crystal	space group	system	method	result
VMoGe₂Si₂	F222, No. 22	-	DFT (PBEsol)	DOS within ~0.2 eV of EF 0.558 states/eV per atom
GaBNAs	P3m1, No. 156	-	LDA+SOC	DOS within ~0.2 eV of EF 0.214 states/eV per atom
platinum lead silicide Pt₂PbSi	Pmc2₁, No. 26	on the lattice of Pt2GeSi	DFT (PBEsol)	DOS within ~0.2 eV of EF 0.201 states/eV per atom
SiTe₃S	Cm, No. 8	-	optB88-vdW	DOS within ~0.2 eV of EF 0.309 states/eV per atom
intermetallic TiAl	P4/nmm, No. 129	-0.5% uniaxial strain along [100]	DFT (r2SCAN)	DOS within ~0.2 eV of EF 0.905 states/eV per atom; average electron speed at the Fermi level 2.597 10⁵ m/s; strain energy per atom 0.274 meV atom⁻¹; stress along the uniaxial loading direction (positive for tension) -0.827 GPa
chromium tantalum niobium carbide CrTaNbC₃	I4mm, No. 107	-	DFT (LDA)	DOS within ~0.2 eV of EF 0.521 states/eV per atom; spin polarisation in the vicinity of the Fermi level 23.75 %; highest spin moment of any atom 1.521 Bohr magnetons
intermetallic Li₂MgIn	Fm3̄m, No. 225	-	DFT (r2SCAN)	DOS within ~0.2 eV of EF 0.279 states/eV per atom; average electron speed at the Fermi level 10.61 10⁵ m/s
HfZrN2	P4/mmm	-	DFT (PBEsol)	DOS within ~0.2 eV of EF 0.306 states/eV per atom; average electron speed at the Fermi level 10.19 10⁵ m/s